{"formula": "YMnInBr6", "sg": "P-31c, trigonal", "xc": "r2SCAN+U+rVV10", "distance to the next valence band of its spin [eV]": 0.47}